Calculated properties

| Compound | Space group | Theory | Remark | Electron effective mass [m_e] |
|---|---|---|---|---|
| RbAuTeSe2 | C2/c | DFT (PBEsol) | - | 0.28 |
| KAgZn3O4 | #8 | DFT (PBEsol) | - | 0.20 |
| SrBO3 | #1 | DFT (r2SCAN) | doubtful: two programs disagree under PBEsol | 0.88 |
| Ca4AsSbO | #107 | HLE16 | - | 0.37 |